Relaxed structures from a DFT study of one Cs atom on free-standing monolayer 1H-MoSe2 with two neighbouring empty Se columns

They can include metastable forms and reference structures, such as a clean host or a free molecule. Learned potentials proposed many of the starting structures, and made any amorphous part.

A slab (CsMo27Se50, net moment 1 μB), relaxed in r2SCAN+rVV10:
78
Lattice="14.8664 8.5831 0 -14.8664 8.5831 0 0 0 17" pbc="T T F"
Se 0.804 0.535 5.645
Se 4.171 4.338 5.637
Se -2.415 4.35 5.647
Se 0.815 4.11 5.704
Se -5.753 4.328 5.71
Se 7.492 4.329 5.722
Se 2.519 7.113 5.716
Se -7.488 7.212 5.742
Se -4.116 7.192 5.698
Se -0.782 7.164 5.691
Se 5.863 7.199 5.705
Se 9.23 7.217 5.732
Se -10.941 7.255 5.7
Se -9.072 10.035 5.653
Se -2.42 10.041 5.701
Se 0.882 10.012 5.7
Se 4.176 10.033 5.699
Se -5.738 10.051 5.705
Se 7.516 10.062 5.709
Se 10.953 10.07 5.724
Se -4.029 12.924 5.717
Se -0.714 12.932 5.689
Se 2.47 12.939 5.699
Se 5.772 12.927 5.719
Se -2.23 15.8 5.696
Mo 0.104 2.336 7.338
Mo 2.542 5.164 7.349
Mo -0.785 5.259 7.349
Mo 4.332 2.534 7.352
Mo -2.234 2.575 7.351
Mo -7.43 5.276 7.363
Mo -4.108 5.294 7.356
Mo 5.813 5.293 7.356
Mo -12.758 7.717 7.362
Mo -2.438 8.127 7.355
Mo 0.864 8.104 7.352
Mo 4.184 8.122 7.355
Mo -9.199 8.202 7.366
Mo -5.765 8.152 7.361
Mo 7.529 8.155 7.362
Mo 10.944 8.158 7.368
Mo -7.407 10.968 7.36
Mo -4.067 11.002 7.361
Mo -0.754 10.982 7.359
Mo 2.517 10.979 7.358
Mo 5.821 10.999 7.361
Mo 9.182 11.009 7.361
Mo -5.688 13.872 7.363
Mo -2.334 13.872 7.369
Mo 0.863 13.922 7.368
Mo 4.088 13.897 7.368
Mo -0.407 16.295 7.367
Se 0.816 4.108 8.982
Se -5.748 4.33 9.01
Se 7.486 4.33 8.997
Se 2.516 7.108 8.985
Se -7.483 7.212 8.985
Se -4.11 7.19 9.016
Se -0.779 7.159 9.01
Se 5.857 7.197 9.01
Se 9.222 7.216 8.997
Se -10.942 7.255 9.036
Se -2.42 10.033 9.014
Se 0.882 10 9.01
Se 4.176 10.025 9.016
Se -5.739 10.05 9.016
Se 7.516 10.062 9.013
Se 10.957 10.079 8.997
Se -4.037 12.918 9.011
Se -0.723 12.911 9.036
Se 2.48 12.92 9.025
Se 5.779 12.923 9.008
Se -2.232 15.8 9.045
Se 0.817 0.583 9.06
Se 4.162 4.338 9.067
Se -2.407 4.35 9.056
Se -9.077 10.046 9.065
Cs 0.886 15.164 11.363

A slab (CsMo27Se50, net moment 1 μB), relaxed in r2SCAN+rVV10:
78
Lattice="14.8664 8.5831 0 -14.8664 8.5831 0 0 0 17" pbc="T T F"
Se 0.779 0.533 5.702
Se -2.401 4.35 5.715
Se 4.179 4.355 5.69
Se 5.864 7.211 5.749
Se -9.063 10.034 5.695
Se -5.732 10.044 5.744
Se -2.411 10.033 5.749
Se -4.029 12.911 5.747
Se -0.707 12.925 5.723
Se 2.474 12.943 5.747
Se -2.248 15.784 5.715
Se 0.829 4.09 5.793
Se -5.749 4.331 5.762
Se 7.499 4.334 5.757
Se 2.519 7.117 5.776
Se -7.492 7.208 5.789
Se -4.109 7.189 5.752
Se -0.774 7.153 5.758
Se 9.225 7.217 5.763
Se -10.963 7.266 5.763
Se 0.887 10.012 5.756
Se 4.177 10.039 5.752
Se 7.519 10.071 5.755
Se 10.96 10.075 5.768
Se 5.765 12.933 5.772
Mo 0.094 2.301 7.421
Mo 4.344 2.542 7.391
Mo -2.233 2.564 7.413
Mo 2.55 5.176 7.414
Mo -7.431 5.275 7.413
Mo -4.105 5.294 7.413
Mo -0.775 5.252 7.423
Mo 5.832 5.303 7.397
Mo -12.789 7.717 7.427
Mo -5.766 8.149 7.407
Mo -2.434 8.125 7.411
Mo 0.868 8.108 7.413
Mo 4.187 8.128 7.409
Mo -9.2 8.204 7.413
Mo 7.534 8.16 7.402
Mo 10.941 8.151 7.397
Mo -7.396 10.976 7.394
Mo -4.063 10.996 7.4
Mo -0.752 10.989 7.406
Mo 2.521 10.988 7.412
Mo 5.823 11.002 7.412
Mo 9.187 11.009 7.408
Mo -5.681 13.871 7.396
Mo -2.335 13.86 7.397
Mo 0.858 13.922 7.408
Mo 4.08 13.905 7.423
Mo -0.441 16.275 7.398
Se 7.505 4.335 9.035
Se 2.521 7.124 9.047
Se -7.484 7.209 9.032
Se 9.228 7.213 9.032
Se 10.957 10.063 9.044
Se -4.03 12.914 9.045
Se 0.705 0.503 9.146
Se 0.833 4.094 9.058
Se -5.749 4.327 9.06
Se -2.411 4.345 9.117
Se 4.189 4.36 9.11
Se -4.112 7.194 9.069
Se -0.777 7.164 9.073
Se 5.871 7.206 9.055
Se -10.952 7.266 9.092
Se -9.053 10.048 9.1
Se -2.416 10.041 9.061
Se 0.882 10.015 9.065
Se 4.178 10.035 9.07
Se -5.733 10.052 9.055
Se 7.523 10.063 9.059
Se -0.717 12.929 9.084
Se 2.463 12.938 9.081
Se 5.773 12.926 9.06
Se -2.258 15.779 9.072
Cs 3.037 1.837 11.31

A slab (CsMo27Se50, net moment 1 μB), relaxed in r2SCAN+rVV10:
78
Lattice="14.8664 8.5831 0 -14.8664 8.5831 0 0 0 17" pbc="T T F"
Se 0.794 0.526 5.635
Se 4.161 4.33 5.635
Se -9.084 10.027 5.633
Se 0.81 4.084 5.725
Se -5.76 4.315 5.692
Se -2.415 4.336 5.655
Se -0.782 7.145 5.696
Se 2.513 7.094 5.721
Se -10.942 7.231 5.659
Se -7.494 7.196 5.715
Se -4.119 7.18 5.687
Se 5.857 7.185 5.698
Se 9.228 7.196 5.719
Se -5.745 10.038 5.689
Se -2.424 10.024 5.694
Se 0.876 9.995 5.696
Se 4.167 10.014 5.688
Se 7.512 10.044 5.694
Se 10.953 10.054 5.719
Se -7.381 12.899 5.71
Se -4.031 12.905 5.707
Se -0.722 12.913 5.675
Se 2.459 12.92 5.672
Se 5.765 12.905 5.694
Se -2.229 15.779 5.684
Mo 4.323 2.519 7.34
Mo -7.442 5.262 7.34
Mo -4.124 5.284 7.346
Mo 5.81 5.279 7.349
Mo -12.744 7.694 7.33
Mo -5.777 8.138 7.342
Mo 7.529 8.14 7.35
Mo -9.21 8.185 7.335
Mo -7.417 10.953 7.343
Mo 2.513 10.972 7.347
Mo 5.814 10.982 7.344
Mo 9.17 10.999 7.347
Mo 0.861 13.906 7.345
Mo 4.077 13.879 7.337
Mo 0.097 2.302 7.351
Mo -2.243 2.556 7.358
Mo 2.538 5.147 7.358
Mo -0.789 5.246 7.361
Mo -2.444 8.112 7.351
Mo 0.862 8.092 7.354
Mo 4.179 8.109 7.351
Mo 10.942 8.134 7.355
Mo -4.074 10.983 7.35
Mo -0.761 10.972 7.351
Mo -5.691 13.852 7.352
Mo -2.335 13.855 7.359
Mo -0.4 16.272 7.355
Se 0.809 4.081 8.998
Se -5.771 4.321 8.994
Se -2.433 4.357 9.047
Se 2.515 7.099 8.988
Se -10.941 7.232 9.003
Se -7.5 7.197 8.96
Se -4.128 7.184 9.004
Se -0.784 7.156 9.013
Se 5.857 7.184 9.002
Se 9.22 7.193 8.985
Se -9.088 10.02 9.045
Se -5.752 10.034 9
Se -2.426 10.024 9.007
Se 0.88 10 9.004
Se 4.169 10.021 9.005
Se 7.506 10.048 8.998
Se 10.931 10.055 8.982
Se -7.383 12.892 8.985
Se -4.037 12.899 9
Se -0.712 12.91 9.028
Se 2.466 12.926 9.012
Se 5.762 12.91 8.984
Se -2.232 15.782 9.035
Se 0.86 0.521 9.051
Se 4.167 4.319 9.063
Cs -1.322 1.877 11.367

A slab (CsMo27Se50, net moment 1 μB), relaxed in r2SCAN+rVV10:
78
Lattice="14.8664 8.5831 0 -14.8664 8.5831 0 0 0 17" pbc="T T F"
Cs 0.911 15.688 5.752
Se 2.146 1.267 7.887
Se 0.755 4.142 7.905
Se -2.421 4.173 7.911
Se 4.079 4.221 7.907
Se -5.77 4.282 7.903
Se 7.443 4.301 7.904
Se -4.125 7.135 7.903
Se -0.831 7.132 7.898
Se 2.463 7.105 7.903
Se 5.794 7.143 7.908
Se -10.914 7.185 7.922
Se -7.478 7.163 7.904
Se 9.188 7.194 7.915
Se -9.173 10.011 7.907
Se -5.786 10.03 7.907
Se -2.457 10.048 7.902
Se 0.827 10.021 7.9
Se 4.119 10.025 7.905
Se 7.478 10.017 7.904
Se 10.926 10.026 7.914
Se -4.06 12.942 7.912
Se 5.755 12.888 7.906
Se -0.747 13.011 7.902
Se 2.392 12.985 7.922
Se -2.175 15.895 7.876
Mo 0.51 2.233 9.549
Mo 3.985 2.304 9.547
Mo 5.761 5.215 9.55
Mo -9.167 8.113 9.55
Mo -7.47 10.968 9.549
Mo -2.197 2.27 9.554
Mo -7.445 5.246 9.553
Mo -4.11 5.206 9.552
Mo -0.824 5.204 9.551
Mo 2.437 5.171 9.55
Mo 9.128 5.274 9.552
Mo -12.709 7.983 9.561
Mo -5.794 8.105 9.55
Mo -2.471 8.115 9.55
Mo 0.819 8.095 9.55
Mo 4.12 8.096 9.551
Mo 7.481 8.108 9.552
Mo 10.909 8.143 9.554
Mo -4.108 11.008 9.551
Mo -0.795 11.024 9.551
Mo 2.452 11.002 9.552
Mo 5.791 10.971 9.553
Mo 9.157 10.962 9.553
Mo -2.373 13.942 9.555
Mo 4.076 13.862 9.555
Mo 0.791 14.104 9.564
Mo -0.565 16.618 9.575
Se 2.147 1.271 11.215
Se 0.756 4.139 11.196
Se -2.42 4.175 11.195
Se 4.078 4.217 11.192
Se -5.769 4.282 11.204
Se 7.441 4.299 11.197
Se -4.126 7.137 11.199
Se -0.83 7.133 11.204
Se 2.463 7.105 11.199
Se 5.793 7.142 11.194
Se -10.912 7.188 11.189
Se -7.48 7.166 11.199
Se 9.187 7.193 11.192
Se -9.177 10.01 11.191
Se -5.788 10.03 11.194
Se -2.457 10.048 11.2
Se 0.826 10.023 11.203
Se 4.118 10.025 11.2
Se 7.478 10.016 11.202
Se 10.927 10.025 11.195
Se -4.061 12.938 11.194
Se 5.755 12.888 11.202
Se -0.748 13.006 11.212
Se 2.392 12.983 11.193
Se -2.184 15.885 11.248

A slab (CsMo27Se50, net moment 1 μB), relaxed in r2SCAN+rVV10:
78
Lattice="14.8664 8.5831 0 -14.8664 8.5831 0 0 0 17" pbc="T T F"
Se 0.524 0.363 6.749
Se -5.719 4.302 6.85
Se -2.4 4.301 6.793
Se 4.166 4.55 6.834
Se -7.36 7.122 6.84
Se -4.031 7.122 6.84
Se 2.498 7.25 6.838
Se 5.837 7.419 6.767
Se -8.87 9.923 6.838
Se -5.554 9.92 6.763
Se -2.371 10.021 6.845
Se 0.866 10.066 6.847
Se 4.148 10.136 6.845
Se 7.513 10.119 6.849
Se -4.126 12.863 6.847
Se -0.775 12.952 6.838
Se 2.462 12.972 6.807
Se -2.445 15.706 6.795
Se 0.815 4.075 6.893
Se 7.36 4.255 6.922
Se -0.759 7.142 6.853
Se 9.134 7.181 6.873
Se -10.947 7.279 6.875
Se 10.91 10.031 6.852
Se 5.774 12.954 6.858
Cs 3.026 1.798 8.518
Mo -0.044 2.196 8.499
Mo -2.314 2.51 8.505
Mo 5.497 3.184 8.506
Mo -7.385 5.249 8.507
Mo -4.069 5.245 8.507
Mo -0.795 5.221 8.506
Mo 2.441 5.373 8.507
Mo 5.779 5.688 8.508
Mo -12.962 7.543 8.502
Mo -9.018 8.015 8.507
Mo -5.665 8.074 8.507
Mo -2.401 8.103 8.507
Mo 10.837 8.118 8.504
Mo 0.862 8.161 8.507
Mo 4.167 8.24 8.508
Mo 7.489 8.221 8.507
Mo -7.071 10.743 8.507
Mo -4.035 10.944 8.506
Mo -0.763 11.008 8.506
Mo 5.817 11.05 8.507
Mo 9.186 11.002 8.507
Mo 2.491 11.05 8.507
Mo -5.764 13.828 8.506
Mo -2.484 13.83 8.504
Mo 0.88 13.912 8.503
Mo 4.081 13.899 8.506
Mo -0.693 16.223 8.499
Se 0.812 4.071 10.115
Se 7.362 4.256 10.091
Se 9.137 7.182 10.138
Se -10.95 7.278 10.135
Se -5.719 4.301 10.164
Se -2.4 4.3 10.218
Se 4.169 4.551 10.181
Se -7.36 7.122 10.175
Se -4.031 7.122 10.174
Se -0.759 7.141 10.161
Se 2.497 7.249 10.178
Se 5.839 7.419 10.248
Se -8.869 9.925 10.177
Se -2.371 10.022 10.168
Se 10.912 10.028 10.158
Se 0.865 10.067 10.167
Se 4.147 10.136 10.17
Se 7.514 10.119 10.165
Se -4.124 12.865 10.164
Se -0.775 12.955 10.171
Se 2.46 12.974 10.204
Se 5.773 12.954 10.156
Se -2.441 15.708 10.208
Se 0.519 0.362 10.251
Se -5.553 9.921 10.251
